Computed values

| formula | system | functional | d_Si-N [Å] | length of the shortest silicon–carbon bond [Å] | distance from Si to its farthest bonded C neighbor [Å] | z coordinate relative to the highest non-hydrogen atom of the slab without adsorbate [Å] |
|---|---|---|---|---|---|---|
| α-cristobalite SiO2(101) surface with 4.9 single silanol groups per nm² | Si atom (in a molecule with no bond to the surface; bonded to N and 3 C) of intact adsorbed SiMe3(NH2), θ = 0.61 nm⁻² | r2SCAN+rVV10 | 1.77 | 1.86 | 1.87 | 2.5 |